DFT results

RPBE//rev-vdW-DF2 predicts that dissociation of adsorbed TiI₂ into TiI* and I* on Si-terminated C54 TiSi₂(111) has an E_a from the adsorbed reactant of 0.18 eV.
optB88-vdW//rev-vdW-DF2 predicts that dissociation of adsorbed Al(CH₃)ClF into Al(CH₃)F* and Cl* on Al-terminated RuAl(100) (remark: the same calculation in rev-vdW-DF2 missed its lab check) has an E_a from the adsorbed reactant of 0.56 eV and an apparent activation energy relative to the gas-phase reactant of -1.81 eV.
RPBE//rev-vdW-DF2 gives the reaction BO* → B* + O* on Mo(110) an E_a from the adsorbed reactant of 1.12 eV.
r2SCAN+rVV10//rev-vdW-DF2 predicts that decomposition of surface-bound CHC to C2* and H* on Ru/Si-terminated CsCl-type RuSi (110) (remark: the same calculation in rev-vdW-DF2 missed its lab check; the surface itself rearranges) has an E_a from the adsorbed reactant of 1.71 eV.
optB88-vdW//rev-vdW-DF2 predicts that breakdown of CH₂OH already adsorbed on tungsten (110) into CH₂* and OH* (remark: the same calculation in rev-vdW-DF2 missed its lab check) has an E_a from the adsorbed reactant of 0.20 eV.
r2SCAN+rVV10//rev-vdW-DF2 predicts that BH₃* → BH₂* + H* on Rh(111) (remark: the same calculation in rev-vdW-DF2 missed its lab check; the slab's lower magnetic state isn't used) has an E_a from the adsorbed reactant of 0.12 eV and an apparent activation energy relative to the gas-phase reactant of -2.93 eV.
RPBE//rev-vdW-DF2 predicts that the decomposition of adsorbed CH₂C to adsorbed CHC and adsorbed H on the nitrogen-terminated (101̄1) face of ε-TaN has an E_a from the adsorbed reactant of 0.90 eV.
rev-vdW-DF2 predicts that CH₃O* → HCHO* + H* on Ni/Si-terminated NiSi(111) (remark: this method missed its lab check) has an E_a from the adsorbed reactant of 1.56 eV.
RPBE//rev-vdW-DF2 predicts that the reaction Ru(C2H5)Cp(CO)2* → Ru(CH3CH)Cp(CO)2* + H* on Ru(0001) precovered with 3.8 NH per nm² (1.59 nm² cell) (remark: the reactant is unbound in this method, so this means little) has an E_a from the adsorbed reactant of 0.68 eV.
optB88-vdW//rev-vdW-DF2 predicts that the reaction cyclo[CCHCH2CHCHCHCHCH]* → CHCHCHCHCHCH2CHC* on Al-terminated θ-CuAl2(001) (remark: the same calculation in rev-vdW-DF2 missed its lab check) has an E_a from the adsorbed reactant of 1.15 eV.
rev-vdW-DF2 gives CH₃NH₂* decomposition to CH₃NH* + H* over Mo/N-terminated β-Mo₂N(001) (remark: this method missed its lab check) an E_a from the adsorbed reactant of 1.04 eV and an apparent activation energy relative to the gas-phase reactant of -0.44 eV.
RPBE//rev-vdW-DF2 predicts that the Ti(CH₃NCH₂)* → Ti* + CH₃NCH₂* step on silicon/titanium-terminated Ti₅Si₃(0001) (remark: its magnetic state may differ from rev-vdW-DF2's) has an E_a from the adsorbed reactant of 0.72 eV.